{"compound": "BeCdHgSe3", "space_group": "P3m1", "system": "Au substituting for Hg, 1 in 4", "method": "GGA-PBEsol", "remark": "doubtful: the moment doesn't fit the electron count, so bands are partly filled on this k-mesh", "total spin magnetic moment of the cell [μ_B]": 0.555, "largest atomic spin magnetic moment [μ_B]": 0.091}
{"compound": "BaSnP2O8", "space_group": "C2/m", "system": "Si substituting for P, 25% Si", "method": "GGA-PBE", "total spin magnetic moment of the cell [μ_B]": 0.959, "largest atomic spin magnetic moment [μ_B]": 0.255}